{"compound": "GeSi3", "space_group": "Pmm2", "system": "neutral Ge-on-Si antisite (Ge_Si) (next to 1 Ge and 3 Si), 32-atom cell, Ge-rich", "method": "PET-OMat-S (machine-learned potential)", "formation energy [eV]": 0.0}
{"compound": "Fe3Pt", "space_group": "Pm-3n", "system": "Pd substituting for Pt, 1 in 8", "method": "DFT (PBEsol)", "lattice constant a [Å]": 4.654, "mean distance from the doped site to its 12 nearest neighbours [Å]": 2.603, "change in volume per atom [%]": -0.110}